Relaxed structures from a DFT study of interstitial H near the interface of HfO2 on GaN(0001)

They can include metastable forms and reference structures, such as a clean host or a free molecule. Learned potentials proposed many of the starting structures, and made any amorphous part.

A periodic cell (Ga75H5Hf36N75O73, charge -1), relaxed in HSE06:
264
Lattice="11.4785 0 0 -0.4415 11.47 0 0.3635 -0.1144 23.3649" pbc="T T T"
N 6.717 0.462 0.07
N 5.754 3.483 0.132
N 10.246 7.907 0.096
N 0.991 10.304 0.065
N 8.961 2.658 0.184
N 2.575 4.06 0.173
N 4.821 6.47 0.218
N 6.973 8.677 0.217
N 4.127 9.397 0.202
N 3.656 1.06 0.331
N 0.596 1.741 0.262
N 10.96 4.755 0.252
N 7.987 5.685 0.317
N 1.815 7.091 0.263
N 9.338 10.991 0.283
Ga 0.52 8.493 0.719
Ga 8.807 9.127 0.657
Ga 2.785 10.671 0.743
Ga 8.483 0.895 0.796
Ga 5.393 1.704 0.835
Ga 7.536 3.842 0.824
Ga 4.358 4.654 0.779
Ga 9.815 6.152 0.844
Ga 5.822 10.114 0.826
Ga 0.123 0.024 0.905
Ga 10.732 2.977 0.923
Ga 1.23 5.295 0.869
Ga 2.265 2.288 0.952
Ga 6.61 6.915 0.958
Ga 3.534 7.698 0.973
N 0.501 8.463 2.717
N 8.877 9.2 2.694
N 2.726 10.738 2.74
N 0.067 0.01 2.832
N 8.465 0.817 2.756
N 5.383 1.602 2.782
N 7.571 3.873 2.79
N 4.443 4.641 2.772
N 1.35 5.375 2.82
N 9.769 6.164 2.805
N 5.816 10.036 2.786
N 2.285 2.323 2.875
N 10.671 3.061 2.871
N 6.661 6.916 2.865
N 3.571 7.696 2.881
Ga 6.709 0.33 3.417
Ga 3.624 1.04 3.408
Ga 8.891 2.587 3.434
Ga 5.794 3.39 3.41
Ga 2.699 4.125 3.438
Ga 11.071 4.867 3.446
Ga 8.014 5.65 3.444
Ga 1.782 7.172 3.413
Ga 10.208 7.963 3.375
Ga 7.132 8.729 3.394
Ga 4.053 9.497 3.411
Ga 0.973 10.215 3.401
Ga 9.319 10.968 3.382
Ga 0.511 1.794 3.466
Ga 4.893 6.402 3.454
N 10.214 7.946 5.35
N 9.332 10.986 5.346
N 6.71 0.297 5.364
N 3.62 1.05 5.357
N 0.507 1.812 5.405
N 8.895 2.583 5.395
N 5.818 3.365 5.366
N 2.715 4.122 5.385
N 11.089 4.875 5.402
N 8.016 5.649 5.394
N 4.927 6.413 5.395
N 1.816 7.171 5.369
N 7.136 8.705 5.359
N 4.056 9.474 5.361
N 0.961 10.226 5.357
Ga 11.539 0.021 5.985
Ga 8.47 0.791 6.011
Ga 5.386 1.569 5.977
Ga 2.285 2.322 5.976
Ga 10.663 3.09 6.03
Ga 7.584 3.869 6.021
Ga 4.487 4.629 5.995
Ga 1.38 5.389 6.004
Ga 9.779 6.166 6.015
Ga 6.697 6.929 6.021
Ga 3.591 7.692 5.981
Ga 0.497 8.448 5.99
Ga 8.893 9.214 6.007
Ga 5.82 9.98 5.992
Ga 2.729 10.739 5.982
N 11.542 0.034 7.933
N 5.401 1.557 7.916
N 2.288 2.322 7.916
N 4.506 4.624 7.929
N 3.602 7.685 7.93
N 0.503 8.445 7.937
N 5.823 9.967 7.938
N 2.733 10.739 7.921
N 8.478 0.779 7.966
N 10.674 3.087 7.998
N 7.609 3.87 7.981
N 1.392 5.38 7.957
N 9.786 6.156 7.975
N 6.711 6.921 7.989
N 8.897 9.217 7.962
Ga 3.628 1.061 8.526
Ga 5.827 3.34 8.542
Ga 2.743 4.1 8.526
Ga 0.958 10.241 8.528
Ga 6.704 0.27 8.58
Ga 0.542 1.798 8.581
Ga 8.901 2.554 8.6
Ga 11.105 4.886 8.609
Ga 8.039 5.656 8.648
Ga 4.922 6.412 8.573
Ga 1.839 7.175 8.552
Ga 10.213 7.944 8.599
Ga 7.139 8.716 8.635
Ga 4.059 9.466 8.566
Ga 9.364 10.981 8.63
N 3.645 1.076 10.444
N 0.966 10.255 10.45
N 6.709 0.259 10.524
N 0.576 1.799 10.544
N 5.844 3.333 10.463
N 2.781 4.09 10.458
N 4.902 6.406 10.514
N 1.824 7.158 10.5
N 10.221 7.951 10.53
N 4.05 9.474 10.503
N 8.901 2.521 10.575
N 11.123 4.873 10.593
N 7.127 8.725 10.59
N 9.394 10.979 10.595
N 8.059 5.657 10.657
Ga 1.472 5.339 11.048
Ga 0.517 8.493 11.037
Ga 2.732 10.77 11.043
Ga 5.401 1.563 11.127
Ga 2.364 2.329 11.119
Ga 10.695 3.056 11.072
Ga 7.573 3.829 11.119
Ga 4.537 4.597 11.095
Ga 11.609 0.011 11.23
Ga 8.45 0.695 11.178
Ga 6.662 6.941 11.157
Ga 3.571 7.702 11.16
Ga 5.774 9.996 11.245
Ga 9.85 6.211 11.305
Ga 8.913 9.196 11.307
O 2.541 11.044 12.83
O 5.311 1.38 12.91
O 10.605 2.739 12.909
O 4.705 4.361 12.935
O 1.837 5.318 12.9
O 0.688 8.62 12.871
H 8.909 9.19 12.862
O 2.41 2.529 12.999
O 7.444 3.561 12.966
O 6.253 6.905 12.972
O 3.489 7.923 12.976
O 0.392 0.045 13.095
O 8.324 0.539 13.11
O 10.31 6.487 13.106
O 5.633 10.001 13.113
H 8.133 5.677 13.559
Hf 8.816 2.41 13.876
Hf 0.807 6.809 13.869
Hf 0.67 1.86 14.03
Hf 5.122 8.179 14.04
Hf 4.002 0.744 14.157
Hf 3.141 4.321 14.221
Hf 6.371 5.101 14.151
Hf 1.279 10.081 14.245
Hf 7 11.006 14.714
O 4.568 5.963 14.827
O 6.95 8.975 14.854
Hf 9.27 6.036 15.027
O 2.043 0.805 15.114
O 9.133 3.963 15.053
O 3.15 10.29 15.103
O 11.242 5.65 15.154
O 10.489 1.666 15.323
O 1.452 3.326 15.264
O 2.21 5.912 15.32
O 1.121 8.187 15.288
O 4.068 2.505 15.39
O 5.616 0.326 15.513
O 7.842 1.633 15.585
O 7.305 6.393 15.661
O 6.309 3.949 15.766
O -0.038 10.242 15.751
O 8.615 10.608 15.921
O 4.484 8.337 16.034
O 9.663 7.827 16.149
Hf 0.855 4.877 16.599
Hf 3.607 6.69 16.61
Hf 7.808 8.619 16.619
Hf 10.718 0.081 16.692
Hf 5.986 2.155 16.689
Hf 4.233 10.316 16.825
Hf 2.606 2.077 16.895
Hf 9.212 2.958 16.895
Hf 0.059 8.499 17.03
O 6.296 10.051 17.043
O 9.106 5.158 17.108
O 2.677 4.257 17.196
O 4.962 5.515 17.331
O 0.866 1.315 17.527
O 11.088 3.707 17.598
Hf 6.981 5.28 17.596
O 3.516 0.364 17.663
O 0.257 6.434 17.711
O 1.96 8.786 17.721
O 7.456 3.135 17.783
O 7.022 7.357 18.028
O 9.832 1.353 18.055
O 4.375 2.631 18.145
O 10.671 10.064 18.13
O 6.051 0.696 18.277
O 3.147 6.563 18.69
O 8.224 9.472 18.656
O 4.466 9.587 18.732
Hf 3.87 4.579 18.872
Hf 10.14 5.482 18.875
Hf 6.411 10.405 19.1
Hf 11.512 2.261 19.204
O 5.859 4.638 19.327
O 8.197 5.588 19.324
O 10.066 7.499 19.302
O 1.957 3.12 19.394
Hf 2.844 8.6 19.48
Hf 4.371 0.93 19.605
O 10.026 3.615 19.724
Hf 7.938 7.539 19.86
Hf 9.688 10.364 19.895
O 11.476 0.486 20.233
O 2.504 10.487 20.254
O 8.393 0.066 20.36
O 6.458 8.87 20.481
O 5.314 11.355 20.685
O 5.534 2.337 20.762
O 1.416 7.7 20.782
O 3.895 4.652 20.998
O 4.025 7.723 21.007
O 11.312 9.704 21.021
O 2.874 1.39 21.111
O 9.071 8.786 21.145
Hf 6.192 4.291 21.21
O 1.322 5.111 21.166
O 10.082 5.788 21.194
O 11.61 2.749 21.335
O 7.926 3.239 21.338
O 6.8 6.407 21.345
Hf 10.859 7.709 21.274
Hf 7.123 1.197 21.424
Hf 1.124 11.198 21.41
Hf 2.053 3.288 21.509
Hf 9.987 3.845 21.749
Hf 2.688 6.362 21.675
Hf 5.708 8.003 22.073
H 9.747 10.919 22.635
H 3.955 1.053 22.682
H 8.25 5.781 22.687

A periodic cell (Ga150H9Hf72N150O146, charge +1), relaxed in HSE06:
527
Lattice="11.037 11.47 0 -11.92 11.47 0 0.3635 -0.1144 23.3649" pbc="T T T"
N -2.53 2.599 0.085
N 2.566 3.976 0.12
N -6.585 6.384 0.118
N 4.887 6.388 0.129
N -1.23 7.871 0.1
N -10.483 10.253 0.118
N 0.992 10.251 0.118
N -5.2 11.894 0.086
N 6.277 11.891 0.092
N -2.967 14.072 0.09
N 5.338 14.841 0.082
N -6.146 14.853 0.085
N 2.128 15.447 0.115
N -1.668 19.342 0.1
N 0.573 1.588 0.189
N -0.502 4.721 0.154
N 1.832 7.023 0.151
N -4.479 8.635 0.209
N 6.998 8.636 0.21
N -7.312 9.345 0.217
N 4.163 9.343 0.224
N 0.13 13.057 0.194
N -0.942 16.19 0.158
N 1.396 18.494 0.152
N -3.47 5.635 0.273
N -2.149 10.926 0.334
N 9.33 10.925 0.336
N -3.91 17.107 0.274
N -8.252 12.449 0.37
N 3.225 12.446 0.368
Ga 4.368 4.571 0.729
Ga 0.551 8.428 0.708
Ga -2.661 9.077 0.729
Ga 3.934 16.037 0.721
Ga 0.114 19.899 0.707
Ga -3.101 20.547 0.728
Ga -0.746 2.908 0.824
Ga 1.258 5.259 0.809
Ga -1.645 6.107 0.828
Ga -5.639 10.078 0.846
Ga 5.84 10.079 0.849
Ga -8.68 10.596 0.77
Ga 2.794 10.595 0.771
Ga -3.435 12.314 0.79
Ga 8.043 12.313 0.792
Ga -1.184 14.378 0.831
Ga -4.375 15.259 0.784
Ga 7.105 15.256 0.782
Ga 0.821 16.729 0.806
Ga -2.084 17.579 0.828
Ga -4.846 6.859 0.947
Ga 3.548 7.606 0.903
Ga -6.529 13.098 0.873
Ga 4.948 13.093 0.878
Ga -9.674 13.67 0.905
Ga 1.806 13.669 0.9
Ga -5.288 18.33 0.949
Ga 3.117 19.078 0.895
Ga -11.814 11.386 0.992
Ga -0.337 11.384 0.993
N 4.443 4.574 2.725
N 0.513 8.391 2.71
N -2.596 9.135 2.727
N 4.005 16.044 2.719
N 0.073 19.863 2.71
N -3.037 20.605 2.728
N -0.801 3.001 2.792
N -3.902 3.814 2.755
N 1.356 5.316 2.769
N -1.701 6.1 2.781
N -4.812 6.855 2.849
N 3.576 7.62 2.826
N -5.651 9.976 2.799
N 5.826 9.975 2.801
N -8.747 10.667 2.762
N 2.729 10.666 2.763
N -3.451 12.232 2.755
N 8.028 12.232 2.757
N -6.54 13.012 2.805
N 4.938 13.01 2.808
N -9.651 13.727 2.838
N 1.829 13.727 2.834
N -1.241 14.471 2.796
N -4.345 15.285 2.756
N 0.917 16.786 2.766
N -2.141 17.571 2.783
N 3.139 19.09 2.82
N -0.374 11.413 2.888
N -5.255 18.325 2.852
N -0.814 22.885 2.888
Ga -2.576 2.535 3.411
Ga 2.696 4.058 3.407
Ga -0.395 4.8 3.413
Ga -3.458 5.587 3.428
Ga 4.887 6.333 3.43
Ga 1.794 7.103 3.403
Ga -1.254 7.893 3.383
Ga -4.347 8.665 3.411
Ga 7.131 8.665 3.411
Ga -7.419 9.418 3.405
Ga 4.057 9.418 3.407
Ga -10.494 10.14 3.425
Ga 0.982 10.137 3.426
Ga -2.169 10.911 3.412
Ga 9.31 10.912 3.412
Ga -5.207 11.743 3.429
Ga 6.272 11.742 3.43
Ga -8.309 12.448 3.409
Ga 3.169 12.447 3.408
Ga -3.018 14.004 3.409
Ga -6.124 14.805 3.395
Ga 5.357 14.805 3.394
Ga 2.259 15.528 3.401
Ga -0.834 16.271 3.411
Ga -3.899 17.058 3.428
Ga 4.449 17.803 3.427
Ga 1.358 18.575 3.396
Ga -1.694 19.365 3.381
Ga 0.505 1.747 3.466
Ga 0.066 13.215 3.463
N 5.367 14.779 5.349
N 0.5 1.76 5.406
N 2.708 4.063 5.368
N -0.386 4.816 5.378
N -3.464 5.591 5.38
N 4.911 6.351 5.377
N 1.814 7.109 5.367
N -1.261 7.884 5.354
N -4.345 8.647 5.368
N 7.134 8.647 5.368
N -7.428 9.405 5.363
N 4.049 9.402 5.365
N 0.956 10.155 5.381
N -2.152 10.924 5.367
N 9.328 10.925 5.367
N -5.216 11.709 5.372
N 6.264 11.708 5.372
N -8.314 12.459 5.361
N 3.165 12.457 5.359
N 0.061 13.227 5.402
N -3.02 13.995 5.373
N 8.46 13.996 5.375
N -6.114 14.779 5.352
N 2.271 15.531 5.36
N -0.825 16.285 5.376
N -3.905 17.061 5.382
N 4.472 17.822 5.374
N 1.377 18.582 5.36
N -1.7 19.356 5.355
N 0.516 21.63 5.38
Ga 2.278 2.267 5.981
Ga -0.818 3.04 6.031
Ga 4.476 4.571 5.992
Ga 1.377 5.33 6.007
Ga -1.698 6.104 6.008
Ga -4.797 6.87 6.004
Ga 6.678 6.871 6
Ga 3.582 7.626 5.997
Ga 0.494 8.379 6.015
Ga -2.585 9.148 6.019
Ga 8.893 9.15 6.015
Ga -5.667 9.92 5.999
Ga 5.81 9.92 5.998
Ga -8.752 10.675 5.994
Ga 2.725 10.673 5.994
Ga -0.382 11.432 5.992
Ga 11.097 11.435 5.995
Ga -3.456 12.205 6.011
Ga 8.024 12.207 6.012
Ga -6.545 12.981 5.97
Ga 4.934 12.981 5.967
Ga 1.84 13.736 5.977
Ga -1.258 14.506 6.021
Ga -4.345 15.272 5.99
Ga 7.136 15.274 5.994
Ga 4.039 16.041 5.988
Ga 0.944 16.801 5.995
Ga -2.136 17.574 6
Ga 3.145 19.098 5.994
Ga 0.059 19.852 6.008
N 2.28 2.268 7.929
N 4.49 4.57 7.939
N -5.673 9.912 7.95
N 5.805 9.91 7.949
N -8.757 10.678 7.944
N 2.719 10.675 7.942
N -0.382 11.449 7.947
N -6.534 12.966 7.914
N 4.945 12.964 7.908
N 1.843 13.737 7.924
N -4.335 15.267 7.947
N 7.145 15.268 7.947
N 4.053 16.04 7.932
N -0.808 3.045 8.006
N 1.38 5.331 7.976
N -1.703 6.103 7.972
N -4.8 6.875 7.966
N 6.674 6.874 7.965
N 3.58 7.624 7.962
N 0.486 8.381 7.974
N -2.586 9.155 7.979
N 8.893 9.155 7.977
N 11.095 11.452 7.951
N -3.453 12.192 7.966
N 8.028 12.192 7.968
N -1.247 14.508 7.995
N 0.95 16.803 7.963
N -2.138 17.571 7.972
N 3.142 19.098 7.958
N 0.054 19.855 7.969
Ga 2.727 4.047 8.541
Ga -8.3 12.472 8.537
Ga 3.182 12.468 8.533
Ga -6.113 14.743 8.534
Ga 5.369 14.742 8.53
Ga 2.294 15.515 8.536
Ga 0.532 1.75 8.59
Ga -0.387 4.846 8.631
Ga -3.476 5.595 8.579
Ga 4.905 6.354 8.592
Ga 1.818 7.12 8.6
Ga -1.283 7.881 8.64
Ga -4.351 8.661 8.63
Ga 7.126 8.66 8.626
Ga -7.431 9.41 8.591
Ga 4.045 9.408 8.588
Ga 0.943 10.18 8.558
Ga -2.124 10.926 8.633
Ga 9.354 10.928 8.634
Ga -5.228 11.686 8.582
Ga 6.25 11.686 8.579
Ga 0.097 13.214 8.582
Ga -3.025 13.971 8.571
Ga 8.45 13.974 8.579
Ga -0.81 16.303 8.598
Ga -3.921 17.065 8.557
Ga 4.468 17.825 8.587
Ga 1.384 18.59 8.595
Ga -1.714 19.36 8.613
Ga 0.505 21.656 8.557
N 2.76 4.037 10.48
N -3.501 5.587 10.531
N -7.447 9.419 10.549
N 4.03 9.414 10.545
N 0.939 10.194 10.493
N -5.22 11.673 10.531
N 6.26 11.668 10.527
N -8.278 12.483 10.464
N 3.206 12.476 10.459
N -3.026 13.953 10.546
N -6.101 14.726 10.47
N 5.375 14.72 10.458
N 2.327 15.505 10.474
N -3.932 17.063 10.517
N 0.498 21.671 10.494
N 0.563 1.762 10.567
N -0.381 4.854 10.643
N 4.881 6.351 10.566
N 1.798 7.117 10.584
N -1.292 7.881 10.6
N -4.363 8.676 10.585
N 7.117 8.672 10.583
N -2.1 10.938 10.6
N 9.378 10.927 10.605
N 0.13 13.229 10.559
N 8.449 13.95 10.552
N -0.795 16.308 10.61
N 4.439 17.824 10.555
N 1.361 18.588 10.581
N -1.716 19.357 10.587
Ga -4.367 15.251 11.032
Ga 7.107 15.255 11.047
Ga 2.363 2.269 11.124
Ga -0.808 3.027 11.065
Ga 4.519 4.525 11.115
Ga 1.457 5.281 11.116
Ga -4.81 6.893 11.14
Ga 6.663 6.894 11.145
Ga 0.468 8.448 11.113
Ga -8.769 10.722 11.083
Ga 2.708 10.717 11.077
Ga 1.933 13.736 11.116
Ga -1.241 14.484 11.055
Ga 4.088 15.996 11.107
Ga 1.039 16.75 11.119
Ga -2.17 17.587 11.134
Ga 0.046 19.926 11.113
Ga 3.561 7.657 11.184
Ga -0.338 11.445 11.242
Ga 11.139 11.448 11.249
Ga -3.478 12.139 11.162
Ga 8 12.138 11.16
Ga -6.526 12.957 11.162
Ga 4.957 12.958 11.161
Ga 3.13 19.126 11.18
Ga -1.779 6.122 11.293
Ga -2.6 9.159 11.334
Ga 8.877 9.157 11.324
Ga -5.704 9.939 11.263
Ga 5.769 9.938 11.256
O -0.892 2.786 12.915
O 2.031 5.269 12.933
H 8.882 9.147 12.887
H -2.628 9.261 12.89
O -8.982 11.039 12.865
O 2.505 11.029 12.861
O -1.319 14.263 12.908
O 7.066 15.154 12.919
O -4.293 15.279 12.926
O -7.143 15.668 12.95
O 4.347 15.694 12.937
O 1.594 16.743 12.939
O 2.485 2.413 13.026
O -5.076 6.894 12.983
O 6.439 6.882 13
O 0.633 8.628 12.987
O 4.935 12.729 12.966
O -6.555 12.763 12.968
O 2.062 13.867 13.012
H -3.138 16.628 12.954
O -2.629 17.461 13.007
O 0.181 20.097 12.988
O 0.324 0.077 13.121
O -2.215 6.242 13.068
O 3.391 7.868 13.068
O -5.831 9.93 13.127
O 5.649 9.91 13.118
O -0.105 11.55 13.113
O -3.625 12.102 13.091
O 7.871 12.073 13.083
O 2.949 19.341 13.067
Hf 1.53 7.05 13.889
Hf -3.073 13.923 13.928
Hf 8.362 13.943 13.892
Hf 1.107 18.531 13.886
Hf 0.672 1.922 13.985
Hf 0.26 13.397 13.97
Hf -5.058 5.097 14.083
Hf -5.587 16.558 14.112
Hf -6.339 8.038 14.178
Hf 5.14 8.056 14.175
Hf -8.006 12.303 14.17
Hf 3.478 12.294 14.166
Hf 3.268 4.313 14.312
Hf -10.252 10.208 14.341
Hf 1.229 10.201 14.325
Hf 2.887 15.808 14.321
O 4.662 6.049 14.602
Hf -4.606 11.079 14.616
Hf 6.869 11.102 14.61
O 4.249 17.506 14.605
O -0.043 5.998 14.692
O -0.51 17.513 14.689
O -2.487 4.093 15.049
Hf -2.052 6.188 15.003
O -4.668 9.011 14.981
O 6.806 9.023 14.996
O -10.058 12.273 15.145
O 1.436 12.282 15.144
O -2.843 15.559 15.071
O 1.455 3.413 15.196
O -8.394 10.471 15.168
O 3.078 10.458 15.166
O 1.022 14.892 15.183
Hf -2.48 17.675 15.155
O -1.46 13.28 15.339
O -1.026 1.832 15.36
O 2.401 5.899 15.419
O 3.523 14.005 15.443
O 1.965 17.378 15.412
O 1.454 8.284 15.469
O -6.346 11.869 15.546
O -4.164 13.202 15.526
O 7.284 13.174 15.484
O -7.969 14.003 15.453
O -4.484 17.726 15.535
O 1.028 19.766 15.467
O -4.05 6.289 15.554
O 5.118 11.851 15.555
O -0.149 10.163 15.792
O -5.909 15.556 15.806
O 5.577 15.56 15.774
O -0.596 21.625 15.81
O -2.941 10.739 15.861
O 8.53 10.756 15.874
O -7.192 8.388 16.104
O 4.289 8.382 16.099
O -1.792 7.947 16.222
O -2.249 19.424 16.248
Hf 0.686 4.959 16.335
Hf 0.255 16.425 16.321
Hf -3.64 8.87 16.661
Hf 7.822 8.919 16.689
Hf -1.199 11.645 16.67
Hf 10.282 11.656 16.683
Hf -5.913 13.688 16.72
Hf 5.573 13.695 16.7
Hf -2.1 3.146 16.898
O -1.5 5.272 16.859
Hf -7.284 10.391 16.858
Hf 4.174 10.384 16.867
Hf -2.561 14.594 16.92
O -1.967 16.789 16.891
Hf 2.983 7.122 16.993
Hf 2.091 13.684 17.035
Hf 2.54 18.596 16.992
O -5.246 10.173 17.141
Hf -9.395 13.689 17.056
Hf -0.002 8.585 17.166
O 6.213 10.169 17.169
Hf -0.419 20.067 17.202
O 4.653 5.862 17.315
O 4.203 17.328 17.305
O 2.424 4.348 17.362
Hf -4.806 5.46 17.41
O 1.973 15.812 17.352
Hf -5.253 16.927 17.438
O 0.738 6.608 17.499
O 0.394 12.709 17.536
O 0.316 18.077 17.47
O 0.844 1.213 17.553
O -0.108 3.615 17.623
O -4.38 14.929 17.595
O 7.101 14.92 17.567
O -0.582 15.115 17.623
O -8.365 11.993 17.712
O 3.102 11.992 17.713
O 2.076 8.904 17.849
O -4.564 7.501 17.885
O 6.926 7.494 17.878
O 1.615 20.376 17.866
O -2.118 12.906 18.027
O 9.364 12.915 18.034
O -7.496 14.3 18.108
O 3.978 14.302 18.096
O -0.844 10.201 18.182
O -1.304 21.673 18.196
O -5.801 12.393 18.356
O 5.672 12.401 18.357
O -3.281 9.579 18.667
O 8.18 9.589 18.692
Hf 3.816 4.736 18.808
O -3.076 5.793 18.826
O -7.059 9.848 18.848
Hf 3.376 16.207 18.799
Hf -1.111 5.62 18.869
O 4.408 9.86 18.866
Hf -1.543 17.086 18.909
O -3.507 17.276 18.862
O 3.067 6.72 19.062
O -1.044 7.646 19.116
O 2.625 18.194 19.059
O -1.401 19.113 19.117
Hf 0.047 2.266 19.203
Hf -5.1 10.567 19.17
Hf 6.363 10.583 19.193
Hf -0.385 13.74 19.199
O 5.416 16.321 19.239
O 2.128 2.735 19.33
O 1.683 14.22 19.328
O -6.06 16.32 19.252
Hf -7.588 12.615 19.629
Hf 3.896 12.632 19.621
O -1.41 3.721 19.653
Hf -3.576 7.592 19.709
Hf -8.617 8.916 19.722
Hf 2.846 8.915 19.718
O -1.855 15.176 19.666
Hf -4.054 19.065 19.731
Hf -1.83 10.48 19.947
Hf 9.64 10.486 19.962
O -0.07 0.561 20.311
O -0.514 12.037 20.3
O -5.044 8.913 20.433
O 6.414 8.916 20.449
O -9.137 10.699 20.371
O 2.327 10.691 20.378
O -3.559 11.635 20.43
O 7.915 11.644 20.45
O -6.202 11.529 20.741
O -6.371 13.972 20.699
O 5.108 13.985 20.694
O 1.368 5.111 20.768
O 5.27 11.547 20.753
O 0.927 16.593 20.771
O 1.346 7.884 20.852
O 0.927 19.371 20.87
O 3.904 4.702 20.961
O -2.442 8.742 20.987
O 3.465 16.177 20.953
O -2.876 20.19 20.972
O -1.412 5.9 21.072
O -7.47 7.913 21.127
O 3.991 7.917 21.133
Hf 5.714 15.888 21.149
O -1.838 17.363 21.078
O -4.589 6.462 21.178
O -0.327 9.871 21.249
Hf -5.767 15.872 21.168
O -5.051 17.93 21.191
O 0.192 2.847 21.296
Hf -0.644 7.834 21.3
O -8.965 12.947 21.328
O 2.51 12.95 21.322
O -0.241 14.318 21.299
O -3.992 14.879 21.287
O 7.488 14.89 21.281
Hf -1.067 19.303 21.296
O -0.773 21.34 21.261
Hf 2.136 3.34 21.447
Hf 2.632 6.437 21.448
Hf 1.7 14.815 21.441
Hf -4.822 12.806 21.5
Hf 6.652 12.827 21.514
Hf 2.203 17.909 21.452
Hf -10.475 11.409 21.621
Hf 0.997 11.412 21.62
Hf -1.484 3.925 21.685
Hf -1.922 15.384 21.698
Hf -5.694 8.024 22.07
Hf 5.76 8.025 22.087
H -3.209 5.757 22.648
H -1.678 10.807 22.69
H 9.804 10.811 22.693
H -7.944 12.44 22.719
H 3.538 12.435 22.716
H -3.651 17.23 22.65
